r2SCAN on r2SCAN+rVV10 geometries predicts that a slab model of the orthorhombic Pbcn ZrO2 (100) surface (free-standing, 6 cation layers) (Miller indices referred to a 5.0 × 5.6 × 5.2 Å cell, 1 H2O adsorbed per 29 Å² surface cell on each side) (remark: not checked against measurements; the Pbcn crystal isn't quite a minimum; sensitive to the arrangement of H) has a magnitude of the difference between its faces' vacuum levels of 0.00 eV.